First-principles data

[PBEsol ΔSCF on r2SCAN+rVV10 geometries] bare Cu(111), surface Cu atom (bonded to 9 Cu, and to P of the adsorbate; 0.3 Å above the adsorbate-free surface's top heavy atom) beside intact adsorbed P(NMe2)3, coverage 1.14 per nm² (remark: its lab check passed, but had no case like this): E_B(Cu 2p3/2) (E_F = 0, calibrated to one experimental line) = 932.97 eV, Cu 2p3/2 relative binding energy (substrate line set to zero) = 0.16 eV
[PBEsol ΔSCF on r2SCAN+rVV10 geometries] pristine Cu2O (111) facet, surface Cu atom (bonded to O; 2.9 Å below the adsorbate-free surface's top heavy atom; one of 3 alike) beside reacted AlMe2(OiPr) (split into C4H10AlO (on Cu and O) and CH3 (on O)), coverage 0.81 × 10¹⁴ cm⁻² (remark: its lab check passed, but had no case like this; another termination may be more stable; the surface is metastable, as it has a lower form; includes a rearrangement of the slab; its calibration, in a metal, may not carry over; other products may be lower; less sure for a transition metal in a compound): BE(Cu 2p3/2) relative to E_vac of the surface prior to adsorption (single-line experimental calibration) = 937.56 eV